{"formula": "amorphous oxide of In and Ga in the atomic ratio 3:1", "case": "In atom (with a share of the trapped electrons; neighbours O at 2.13, 2.17, 2.18 and 2.25 Å; nearest metal In at 3.07 Å; 1.74 Å from the defect) at an O vacancy (charge 0; the missing O was bonded to 4 In; nearest metals In at 1.7 Å, In at 2.2 Å, In at 2.4 Å, In at 2.8 Å and In at 3.3 Å)", "xc": "r²SCAN", "remark": "a learned potential made the glass; it may ionize in a larger cell", "gain of s electrons in the atom's sphere (relative to the same atom without the defect)": 0.11}
{"formula": "amorphous oxide of Ga and Zn in the atomic ratio 2:1", "case": "Ga atom (with a share of the trapped electrons; neighbours O at 1.83, 1.83 and 2.00 Å; nearest metal Ga at 2.42 Å; 1.48 Å from the defect) at an O vacancy with one H 3.6 Å away (charge -1; as H on metal; the missing O was bonded to 2 Ga and 1 Zn; the metals nearest to the vacant site are Ga at 1.5 Å, Ga at 1.6 Å, Zn at 2.1 Å, Ga at 3.2 Å and Ga at 3.2 Å)", "xc": "r²SCAN", "remark": "a learned potential made the glass; metals trap two of the electrons; includes a lasting rearrangement of the glass", "gain of s electrons in the atom's sphere (relative to the same atom without the defect)": 0.09}
{"formula": "amorphous In-Ga oxide (In:Ga = 1:2)", "case": "Ga atom (with a share of the trapped electrons; neighbours O at 1.86, 1.89 and 1.91 Å; nearest metal Ga at 2.67 Å; 1.63 Å from the defect) at an O vacancy (charge 0; the missing O was bonded to 3 Ga; nearest metals Ga at 1.6 Å, Ga at 1.7 Å, Ga at 2.3 Å, Ga at 2.9 Å and Ga at 3.1 Å)", "xc": "r²SCAN", "remark": "a learned potential made the glass", "gain of s electrons in the atom's sphere (relative to the same atom without the defect)": 0.08}
{"formula": "amorphous oxide of Ga and Zn in the atomic ratio 1:5", "case": "Ga atom (with a share of the trapped electrons; neighbours O at 1.87, 1.88 and 1.94 Å; nearest metal Zn at 2.44 Å; 1.55 Å from the defect) at an O vacancy (charge 0; the missing O was bonded to 1 Ga and 3 Zn; nearest metals Ga at 1.5 Å, Zn at 1.6 Å, Zn at 2.7 Å, Zn at 2.8 Å and Zn at 3.1 Å)", "xc": "r²SCAN", "remark": "a learned potential made the glass", "gain of s electrons in the atom's sphere (relative to the same atom without the defect)": 0.10}